Computed values

melt-quenched amorphous InGaZnO4 (quench rate 270 K/ps), O atom (bonded to 1 In and 3 Ga; 3.68 Å from the defect) at an O vacancy holding one H (charge -1; as H on metal; the missing O was bonded to 1 In, 1 Ga and 1 Zn; nearest metals Zn at 1.5 Å, Ga at 2.0 Å, In at 2.8 Å, In at 3.2 Å and Ga at 3.3 Å) by r²SCAN (remark: such values missed their lab check; a learned potential made the glass; it may ionize in a larger cell; metals trap two of the electrons, and in HSE06 such forms are almost never as stable as charge +1) → ¹⁷O quadrupole coupling C_Q (eQV_zz/h) 2.05 MHz, quadrupole asymmetry parameter η 0.51
amorphous indium gallium zinc oxide with an atomic ratio of In:Ga:Zn = 3:1:2, O atom (bonded to 1 In and 3 Zn; 3.82 Å from the defect) at interstitial H (charge +1; as a hydroxyl; nearest metals Zn at 2.2 Å, Ga at 2.5 Å, In at 2.6 Å, In at 2.9 Å and In at 2.9 Å) by r²SCAN (remark: not checked against measurements; a learned potential made the glass; without the cell's charged background, about 0.2 eV higher per unit of positive charge; with the core hole its sign may differ) → O 1s binding energy shift without final-state effects, relative to the O average in the defect-free film 0.02 eV, initial-state O 1s core-level shift (CLS) from the same atom's binding energy in the pristine structure 0.12 eV